Relaxed structures from a DFT study of an ordered monolayer of the alcohol C8H18O (R-OH → RO* + H*, R = octyl, H* on a surface anion) on bare rutile SnO2(110)

They can include metastable forms, forms that only their symmetry keeps from distorting, and reference structures, such as a clean host or a free molecule. Many lattices were held, and may come from another functional. Learned potentials proposed many of the starting structures, and made any amorphous part.

A slab (8 C, 18 H, 33 O and 16 Sn atoms), relaxed in rev-vdW-DF2 with the first 24 atoms held:
75
Lattice="-6.4663 3.6658 0 -5.2423 -3.6658 0 0 0 42" pbc="T T F"
O -7.167 -0.917 1
O -4.546 0.916 1
Sn -5.856 0 2.164
Sn -3.235 1.833 2.164
O -4.648 -1.729 2.285
O -9.686 -0.105 2.286
O -2.027 0.104 2.285
O -7.065 1.728 2.286
Sn -2.623 -1.833 2.57
Sn -0.002 0 2.57
O -7.167 -0.917 3.616
O -4.546 0.916 3.616
O -2.624 -1.833 4.556
O -0.003 0 4.556
Sn -7.167 -0.917 5.634
Sn -4.546 0.916 5.634
O -5.103 -1.077 5.745
O -9.231 -0.756 5.744
O -2.482 0.756 5.745
O -6.61 1.077 5.744
Sn -3.934 -2.749 5.898
Sn -1.313 -0.916 5.898
O -2.623 -1.833 7.166
O -0.002 0 7.166
O -7.148 -0.946 7.764
O -4.514 0.872 7.761
Sn -8.453 -1.844 9.077
O -9.644 -0.173 9.126
Sn -5.856 -0.027 9.072
O -7.016 1.666 9.124
O -4.672 -1.703 9.243
O -2.042 0.137 9.243
Sn -9.069 1.805 9.251
Sn -6.447 3.636 9.282
O -4.583 0.967 10.373
O -7.184 -0.886 10.476
O -8.975 1.67 11.282
O -6.377 3.535 11.366
O -5.044 -1.099 12.424
O -2.484 0.687 12.403
Sn -4.505 0.858 12.365
Sn -7.121 -0.979 12.595
Sn -10.329 0.883 12.694
Sn -7.771 2.67 12.698
O -9.211 -0.875 12.777
O -6.496 1.022 12.79
O -5.323 -3.552 14.031
O -9.074 1.809 13.961
H -5.869 -2.78 14.433
O -6.771 -1.397 14.571
H -3.913 1.059 14.859
H -8.31 -0.169 15.265
C -7.773 -1.087 15.561
C -3.51 1.438 15.828
H -4.281 -1.246 15.868
H -2.055 -0.155 16.08
H -4.387 1.85 16.36
H -7.226 -0.86 16.498
C -2.931 0.262 16.609
C -3.946 -0.855 16.846
H -11.068 0.071 16.878
H -8.925 1.291 17.225
H -4.843 -0.437 17.343
H -2.56 0.64 17.582
C -3.389 -1.998 17.691
C -10.84 0.513 17.869
H -6.269 1.464 17.941
H -5.337 -2.76 18.251
H -9.353 -0.942 18.469
H -3.098 -1.609 18.686
C -10.339 -0.58 18.815
C -6.071 1.912 18.93
H -7.041 2.242 19.336
H -5.682 1.119 19.588
H -10.163 -0.143 19.814
